TaMo5 (space group C2/m) was studied in EAM (force field), where its bulk modulus B equals 255 GPa.
Within PET-OMat-S (machine-learned potential), Pt3Si2 (space group Cmcm) is found to have a bulk modulus B of 203 GPa.
Ir2RhTa (space group P4/mmm) was studied in PBEsol, where its bulk modulus B equals 335 GPa.
Within PBEsol, ordered La2Se2.5S0.5 (space group Pm) is found to have a bulk modulus B of 59 GPa.